Computed values

According to r2SCAN+rVV10, Ni_1 on Ru(0001) has a distance to the closest Ru atom at the energetically most favorable site of 2.37 Å, a height above the topmost atom of the clean surface at the most stable adsorption site of 1.72 Å, a Bader charge in the ground-state adsorption site of 0.03 e, an adatom local spin magnetic moment, magnitude, by Hirshfeld analysis at the energetically most favourable site of 0.53 μ_B and an energy in the hcp hollow less that in the fcc hollow of -0.218 eV.